DFT results

hexagonal Ga1 Hf6 P2 (space group P-62m) was studied in SevenNet-0 (machine-learned potential), where its elastic stiffness coefficient c$_{44}$ equals 52.97 GPa, its isotropic Poisson ratio (VRH) equals 0.366, its polycrystalline P-wave velocity equals 4.022 km s⁻¹, its speed of sound (shear waves, polycrystal) equals 1.847 km s⁻¹ and its elastic-constant Debye temperature T$_D$ equals 233.5 K.
tetragonal Ca1 Cs4 F5 (space group I4/m) was studied in SevenNet-l3i5 (machine-learned potential), where its elastic stiffness coefficient c$_{44}$ equals 9.09 GPa, its isotropic Poisson ratio (VRH) equals 0.319, its polycrystalline P-wave velocity equals 2.475 km s⁻¹, its speed of sound (shear waves, polycrystal) equals 1.277 km s⁻¹ and its elastic-constant Debye temperature T$_D$ equals 137.5 K.
Within MACE-MPA-0 (machine-learned potential), hexagonal As2 P1 Sr3 (space group P-62m) is found to have an elastic stiffness coefficient c$_{44}$ of 29.56 GPa, an ω$_{max}$(Γ) of the simulation cell of 358.2 cm-1, an isotropic Poisson ratio (VRH) of 0.250, a polycrystalline P-wave velocity of 4.301 km s⁻¹, a speed of sound (shear waves, polycrystal) of 2.482 km s⁻¹ and an elastic-constant Debye temperature T$_D$ of 264.0 K.
rhombohedral As2 Ga3 In1 N2 (space group R3m) was studied in r2SCAN, where its elastic stiffness coefficient c$_{44}$ equals 37.44 GPa, its isotropic Poisson ratio (VRH) equals 0.290, its H$_V$ (empirical estimate) equals 6.704 GPa, its polycrystalline P-wave velocity equals 5.068 km s⁻¹, its speed of sound (shear waves, polycrystal) equals 2.758 km s⁻¹ and its elastic-constant Debye temperature T$_D$ equals 350.5 K.
rhombohedral Al1 Ga6 N7 (space group R3m) was studied in GFN1-xTB (tight binding), where its elastic stiffness coefficient c$_{44}$ equals 48.10 GPa, its isotropic Poisson ratio (VRH) equals 0.266 and its H$_V$ (empirical estimate) equals 8.167 GPa.
Within SevenNet-0 (machine-learned potential), rhombohedral Ag1 Ir1 O6 Pd2 (space group R3) is found to have an elastic stiffness coefficient c$_{44}$ of 18.75 GPa, an isotropic Poisson ratio (VRH) of 0.415, a polycrystalline P-wave velocity of 4.357 km s⁻¹, a speed of sound (shear waves, polycrystal) of 1.657 km s⁻¹ and an elastic-constant Debye temperature T$_D$ of 243.9 K.
Within PET-MAD-S 1.6 (machine-learned potential), hexagonal As1 C1 Nb1 Ti1 (space group P-6m2) is found to have an elastic stiffness coefficient c$_{44}$ of 154.0 GPa, an isotropic Poisson ratio (VRH) of 0.231, a polycrystalline P-wave velocity of 7.010 km s⁻¹, a speed of sound (shear waves, polycrystal) of 4.148 km s⁻¹ and an elastic-constant Debye temperature T$_D$ of 570.6 K.
tetragonal Nb4 Pt1 Ta5 (space group P4/mmm) was studied in PET-OMat-S (machine-learned potential), where its elastic stiffness coefficient c$_{44}$ equals 26.46 GPa, its isotropic Poisson ratio (VRH) equals 0.416, its polycrystalline P-wave velocity equals 4.119 km s⁻¹, its speed of sound (shear waves, polycrystal) equals 1.560 km s⁻¹ and its elastic-constant Debye temperature T$_D$ equals 201.1 K.
tetragonal Ca1 Fe1 Mn1 Si2 (space group I-4m2) was studied in HSEsol (remark: doubtful), where its elastic stiffness coefficient c$_{44}$ equals 65.93 GPa and its isotropic Poisson ratio (VRH) equals 0.231.
tetragonal Al1 Ni1 Ti2 (space group I4/mmm) was studied in MEAM (force field), where its elastic stiffness coefficient c$_{44}$ equals 109.9 GPa, its isotropic Poisson ratio (VRH) equals 0.252, its polycrystalline P-wave velocity equals 7.199 km s⁻¹, its speed of sound (shear waves, polycrystal) equals 4.146 km s⁻¹ and its elastic-constant Debye temperature T$_D$ equals 562.1 K.
tetragonal Ba1 In6 Ir4 (space group I-42m) was studied in PET-MAD-S 1.6 (machine-learned potential), where its elastic stiffness coefficient c$_{44}$ equals 52.06 GPa, its isotropic Poisson ratio (VRH) equals 0.312, its polycrystalline P-wave velocity equals 3.911 km s⁻¹, its speed of sound (shear waves, polycrystal) equals 2.046 km s⁻¹ and its elastic-constant Debye temperature T$_D$ equals 240.9 K.
tetragonal Ga5 Sn1 Ti4 (space group P4/m) was studied in MACE-MPA-0 (machine-learned potential), where its elastic stiffness coefficient c$_{44}$ equals 72.25 GPa, its isotropic Poisson ratio (VRH) equals 0.260, its polycrystalline P-wave velocity equals 5.146 km s⁻¹, its speed of sound (shear waves, polycrystal) equals 2.930 km s⁻¹ and its elastic-constant Debye temperature T$_D$ equals 380.8 K.
rhombohedral N2 Y1 Zr1 (space group R-3m) was studied in PET-OMAD-S (machine-learned potential), where its elastic stiffness coefficient c$_{44}$ equals 159.6 GPa, its isotropic Poisson ratio (VRH) equals 0.202, its polycrystalline P-wave velocity equals 7.515 km s⁻¹, its speed of sound (shear waves, polycrystal) equals 4.593 km s⁻¹ and its elastic-constant Debye temperature T$_D$ equals 645.2 K.
Measurements on SiO2 (amorphous) find a Poisson's ratio of 0.17 (glass), a longitudinal speed of sound of 5.96 km/s (typical value for silica optical fibre) and a Debye temperature of 495 K (from elastic constants). Measurements on SiO2 (amorphous, vitreous silica) find a transverse speed of sound of 3750 m/s (ultrasonics). beta-cristobalite silicon(IV) oxide (space group I-42d) was studied in MACE-MPA-0 (machine-learned potential), where its elastic stiffness coefficient c$_{44}$ equals 21.23 GPa, its isotropic Poisson ratio (VRH) equals 0.069, its polycrystalline P-wave velocity equals 5.559 km s⁻¹, its speed of sound (shear waves, polycrystal) equals 3.783 km s⁻¹ and its elastic-constant Debye temperature T$_D$ equals 489.4 K.
tetragonal Ga2 Y1 Zn2 (space group I4/mmm) was studied in PBEsol, where its elastic stiffness coefficient c$_{44}$ equals 50.99 GPa and its isotropic Poisson ratio (VRH) equals 0.287.
tetragonal Au1 Ta1 W1 (space group P4/nmm) was studied in EAM (force field) (remark: doubtful: it relaxed to a cell whose proportions differ from the given one's by over 8%), where its elastic stiffness coefficient c$_{44}$ equals 82.34 GPa, its isotropic Poisson ratio (VRH) equals 0.345, its polycrystalline P-wave velocity equals 3.883 km s⁻¹, its speed of sound (shear waves, polycrystal) equals 1.889 km s⁻¹ and its elastic-constant Debye temperature T$_D$ equals 244.2 K.
rhombohedral Cr6 Ti7 (space group R-3m) was studied in PET-OMat-S (machine-learned potential), where its elastic stiffness coefficient c$_{44}$ equals 26.58 GPa, its isotropic Poisson ratio (VRH) equals 0.396, its polycrystalline P-wave velocity equals 5.793 km s⁻¹, its speed of sound (shear waves, polycrystal) equals 2.409 km s⁻¹ and its elastic-constant Debye temperature T$_D$ equals 332.7 K.
Within r2SCAN, tetragonal Cs1 K1 Se1 (space group P4/nmm) is found to have an elastic stiffness coefficient c$_{44}$ of 5.68 GPa, an isotropic Poisson ratio (VRH) of 0.314, a polycrystalline P-wave velocity of 2.672 km s⁻¹, a speed of sound (shear waves, polycrystal) of 1.392 km s⁻¹ and an elastic-constant Debye temperature T$_D$ of 135.5 K.
ZrNb2Mo (space group P4/mmm) was studied in MACE-MPA-0 (machine-learned potential), where its elastic stiffness coefficient c$_{44}$ equals 11.36 GPa, its isotropic Poisson ratio (VRH) equals 0.420, its polycrystalline P-wave velocity equals 4.858 km s⁻¹, its speed of sound (shear waves, polycrystal) equals 1.808 km s⁻¹ and its elastic-constant Debye temperature T$_D$ equals 230.8 K.
tetragonal Se2 Te1 Zn3 (space group I-4m2) was studied in MACE-MPA-0 (machine-learned potential), where its elastic stiffness coefficient c$_{44}$ equals 31.46 GPa, its isotropic Poisson ratio (VRH) equals 0.308, its polycrystalline P-wave velocity equals 3.951 km s⁻¹, its speed of sound (shear waves, polycrystal) equals 2.082 km s⁻¹ and its elastic-constant Debye temperature T$_D$ equals 234.7 K.
tetragonal Co1 Cu8 (space group I4/mmm) was studied in MACE-MPA-0 (machine-learned potential), where its elastic stiffness coefficient c$_{44}$ equals 86.21 GPa, its isotropic Poisson ratio (VRH) equals 0.332, its polycrystalline P-wave velocity equals 4.793 km s⁻¹, its speed of sound (shear waves, polycrystal) equals 2.404 km s⁻¹ and its elastic-constant Debye temperature T$_D$ equals 351.4 K.
Within PBEsol, rhombohedral Hg1 S2 Zr1 (space group R-3m) (remark: doubtful: it relaxed to a cell whose proportions differ from the given one's by over 8%) is found to have an elastic stiffness coefficient c$_{44}$ of 4.97 GPa and an isotropic Poisson ratio (VRH) of 0.233.
rhombohedral As2 P6 Sc3 Y5 (space group R-3m) was studied in PBEsol, where its elastic stiffness coefficient c$_{44}$ equals 76.87 GPa, its mixing energy relative to Y$_5$Sc$_3$As$_8$ and Y$_5$Sc$_3$P$_8$ in the R-3m structure equals 2.978 meV atom⁻¹, its isotropic Poisson ratio (VRH) equals 0.236, its polycrystalline P-wave velocity equals 6.178 km s⁻¹, its speed of sound (shear waves, polycrystal) equals 3.633 km s⁻¹ and its elastic-constant Debye temperature T$_D$ equals 434.7 K.
Pb4SSe2Te (space group R3m) was studied in PET-OMat-S (machine-learned potential), where its elastic stiffness coefficient c$_{44}$ equals 34.86 GPa, its isotropic Poisson ratio (VRH) equals 0.282, its polycrystalline P-wave velocity equals 3.034 km s⁻¹, its speed of sound (shear waves, polycrystal) equals 1.672 km s⁻¹ and its elastic-constant Debye temperature T$_D$ equals 177.5 K.
cubic Rh1 Ru1 V1 Zn1 (space group F-43m) was studied in PBEsol, where its elastic stiffness coefficient c$_{44}$ equals 111.2 GPa, its isotropic Poisson ratio (VRH) equals 0.322, its polycrystalline P-wave velocity equals 6.126 km s⁻¹, its speed of sound (shear waves, polycrystal) equals 3.142 km s⁻¹ and its elastic-constant Debye temperature T$_D$ equals 444.9 K.
tetragonal Co1 Ni4 (space group I4/m) was studied in EAM (force field), where its elastic stiffness coefficient c$_{44}$ equals 119.9 GPa, its isotropic Poisson ratio (VRH) equals 0.304, its polycrystalline P-wave velocity equals 5.675 km s⁻¹, its speed of sound (shear waves, polycrystal) equals 3.009 km s⁻¹ and its elastic-constant Debye temperature T$_D$ equals 450.9 K.
WC-type ZrSe (space group P-6m2) was studied in PET-OMAD-S (machine-learned potential), where its elastic stiffness coefficient c$_{44}$ equals 117.1 GPa, its isotropic Poisson ratio (VRH) equals 0.234, its polycrystalline P-wave velocity equals 5.548 km s⁻¹, its speed of sound (shear waves, polycrystal) equals 3.270 km s⁻¹ and its elastic-constant Debye temperature T$_D$ equals 401.3 K.
Within MACE-MPA-0 (machine-learned potential), tetragonal Ca1 Ir1 Rh1 Sn2 (space group P4/nmm) is found to have an elastic stiffness coefficient c$_{44}$ of 15.61 GPa, an isotropic Poisson ratio (VRH) of 0.412, a polycrystalline P-wave velocity of 3.548 km s⁻¹, a speed of sound (shear waves, polycrystal) of 1.375 km s⁻¹ and an elastic-constant Debye temperature T$_D$ of 165.6 K.
La6Co2Ni (space group P-31m) was studied in PET-OMat-S (machine-learned potential), where its elastic stiffness coefficient c$_{44}$ equals 4.69 GPa, its isotropic Poisson ratio (VRH) equals 0.359, its polycrystalline P-wave velocity equals 2.393 km s⁻¹, its speed of sound (shear waves, polycrystal) equals 1.121 km s⁻¹ and its elastic-constant Debye temperature T$_D$ equals 119.1 K.
rhombohedral Al1 Sb1 Te1 Zn1 (space group R3m) was studied in PET-OMAD-S (machine-learned potential), where its elastic stiffness coefficient c$_{44}$ equals 24.12 GPa, its isotropic Poisson ratio (VRH) equals 0.269, its polycrystalline P-wave velocity equals 4.133 km s⁻¹, its speed of sound (shear waves, polycrystal) equals 2.324 km s⁻¹ and its elastic-constant Debye temperature T$_D$ equals 251.8 K.
Within SevenNet-l3i5 (machine-learned potential), V4MnIr5 (space group P4/mmm) is found to have an elastic stiffness coefficient c$_{44}$ of 154.8 GPa and an isotropic Poisson ratio (VRH) of 0.320.
tetragonal Cd2 Ge1 Se4 (space group I-42m) was studied in PET-MAD-S 1.6 (machine-learned potential), where its elastic stiffness coefficient c$_{44}$ equals 22.60 GPa, its isotropic Poisson ratio (VRH) equals 0.283, its polycrystalline P-wave velocity equals 3.100 km s⁻¹, its speed of sound (shear waves, polycrystal) equals 1.705 km s⁻¹ and its elastic-constant Debye temperature T$_D$ equals 184.9 K.